crystal; symmetry; system; functional; remark; E_vac − E_VBM [eV]; experiment
Mo3Se5S; -; isolated sheet; HSE06@PBE; doubtful; 5.6; -
4H-lead(II) iodide; -; isolated sheet, 3 ML; PBEsol+D3(BJ); -; 6.1; -
(11-20)-oriented Ga2NP surface; P3m1, no. 156; 5.3 Å slab; DFT (PBEsol); -; 5.4; -
(11-20)-oriented Al2NP surface; P3m1, no. 156; 8.7 Å slab; BLYP; -; 4.7; -
In2WO6; P42/mnm; (001) surface, 4.8 Å film; r2SCAN meta-GGA; -; 5.4; -
CaF2 (calcium fluoride); -; (111) slab, ≈9 Å thick, F → Br substitution at the outermost F sites; MS2; -; 7.8; -
(001)-oriented rock-salt cesium chloride surface; -; 10.3 Å slab; HSE06@PBE; -; 6.8; CsCl (Pm-3m): ionisation energy 7.71 eV (photoelectric threshold)
(001)-oriented GeSiO4 surface; P21, no. 4; 7.0 Å slab; PBE+D3(BJ); -; 8.0; -
ScGaZnO4; R3m; (11-20) surface, 8.2 Å film; r2SCAN meta-GGA; -; 6.1; -
InGaSe2; P63mc; sheet, 1 layer; DFT-LDA; doubtful; 6.0; -
(11-20)-oriented 2H-copper scandium oxide surface; -; 4.8 Å slab; DFT (PBEsol); -; 4.2; -
(101)-oriented MgTaNbO6 surface; P-421m, no. 113; 8.4 Å slab; r2SCAN meta-GGA; -; 8.1; -
Janus SnSSe; -; isolated sheet, 1L; PBE+D3(BJ); doubtful; 6.3; -
M'-YTaO4; P2/c; (010) surface, 10.8 Å film; DFT (PBEsol); -; 7.6; -
rock-salt AgCl; Fm-3m; (001) surface, 21.8 Å film; r2SCAN meta-GGA; -; 5.5; AgCl (Fm-3m): ionisation energy 6 eV (photoemission threshold)
NaNbO3; -; (10-11) film, about 9 Å thick; HSE06@PBE; -; 7.6; -
zinc-blende SiGe; F-43m; (110) surface, 5.9 Å film, hydrogen-capped; DFT (PBE); -; 4.8; -
α-PbO2-type SnO2; Pbcn; (100) surface, 4.7 Å film; r2SCAN meta-GGA; -; 8.2; SnO2 (P42/mnm): ionisation energy 7.9 eV (valence band maximum relative to vacuum)
(11-20)-oriented Cs2BrCl surface; R-3m, no. 166; 5.0 Å slab; DFT (PBE); -; 5.5; -
(11-20)-oriented Cd2SeTe surface; P3m1, no. 156; 6.7 Å slab; DFT (PBE); -; 5.5; -
(10-10)-oriented alpha-Na2MgPb surface; -; 4.5 Å slab; HSE06+D3(BJ); -; 2.9; -
BaLa2HfO6; -; (001) slab, approximately 9 Å thick, indexed in the ordered unit cell, with Sc on the outermost La sites; DFT (PBEsol); -; 5.9; -
skippenite (Bi2Se2Te); -; isolated sheet, 1L; r²SCAN+D3(BJ); -; 6.1; -
(110)-oriented InAl2N3 surface; Cmc21, no. 36; 14.7 Å slab; DFT (PBE); -; 5.4; -
(11-20)-oriented Ga3AlAs3Sb surface; P3m1, no. 156; 8.3 Å slab; DFT (PBE); -; 5.1; -
BN (boron nitride); P-6m2, no. 187; isolated sheet, 2 ML; DFT-LDA; doubtful; 6.2; -
(010)-oriented Ga2AlP2As surface; Imm2, no. 44; 3.9 Å slab; DFT (PBEsol); -; 5.5; -
2H-tin(IV) sulfide; -; isolated sheet, 3 ML; TPSS; -; 6.7; SnS2 (P-3m1): ionisation energy 6.44 eV (single crystal, 300 K, slight surface contamination, possible band bending, XPS)
(11-20)-oriented AgCuGa2O4 surface; P-6m2, no. 187; 4.5 Å slab; SCAN; -; 4.7; -
CdCl2 (cadmium(II) chloride); R-3m, no. 166; isolated sheet, 2 ML; PBE+D3(BJ); -; 8.0; -
ZrO2 (zirconium dioxide); P42/nmc, no. 137; (100) facet, 5.4 Å slab; DFT-LDA; -; 5.1; -
CsSrBr3 (cesium strontium bromide); Pnma, no. 62; (100) facet, 8.4 Å slab; DFT-LDA; -; 6.7; -